Simulation summary

Formula, Symmetry, Method, Remark, Magnetic moment per atom [Bohr magnetons per atom]
LiSrCo₄P₄, P4/mmm, GGA-PBEsol, -, 0.00
Rb2SnP2, Ibam, r²SCAN, -, 0.00
Hf₂CoCuSn₂, I4̄2d, r²SCAN, -, 0.00
Lu₂NiPd, R3̄m, r²SCAN, -, 0.00
CaEuSnCl6, P3m1, r2SCAN+rVV10, the magnetic order is undecided, 0.78
BaBi₃, Pm3̄m, r2SCAN+rVV10, -, 0.00
TaRh, P4/mmm, GGA-PBEsol, -, 0.00
LiBaSb, Pnma, r2SCAN+rVV10, -, 0.00
Th₃Pd₃Au, R3̄, GGA-PBE, -, 0.00
BaNiS₂, P4/nmm, GGA-PBEsol, -, 0.00
Na₃TcO₂N₂, C2, r2SCAN+rVV10, -, 0.00
In2GaAlP4, I-4, r²SCAN, -, 0.00
LaTiTaO₆, P321, r²SCAN, -, 0.00
Pb₂LuSbO₆, P2₁/c, r²SCAN, -, 0.00
BaSr2UN4, Fmm2, r²SCAN, -, 0.00
Ca₂PtIn, Fm3̄m, r²SCAN, -, 0.00
K₃TaSe₂S₂, Fmm2, r2SCAN+rVV10, -, 0.00
FePS, P2₁/c, r²SCAN, -, 0.00
Li₆PtSi₂, P3m1, GGA-PBEsol, -, 0.00
HfTaPb₅Te, P4/nmm, GGA-PBEsol, -, 0.00
LaTh₂, P4/nmm, GGA-PBEsol, -, 0.00
BaCdSbP, P4/nmm, r2SCAN+rVV10, -, 0.00
HoBiHg₂O₆, R3̄, r²SCAN, 4f moments left out, 0.00
ScBr₃, P6₃/mcm, r2SCAN+rVV10, -, 0.00